Q: What does PBEsol (partly with r²SCAN force constants) + T-matrix and Boltzmann transport give for the Mg interstitial (Mg_i) in 3C-silicon carbide (charge state +2, free-carrier scattering neglected, defect concentration 1 × 10²⁰ cm⁻³) (remark: the same calculation in r2SCAN missed its lab check on dopants that give free carriers; the defect's scattering is probably a little low; may not be converged in the phonon mesh)?
A: The lattice thermal conductivity at 300 K (free paths limited by boundaries to 20 nm) is 26.5 W/(m K), the lattice thermal conductivity at 300 K (free paths limited by boundaries to 100 nm) is 58.5 W/(m K) and the lattice thermal conductivity at 300 K (free paths limited by boundaries to 1000 nm) is 122 W/(m K).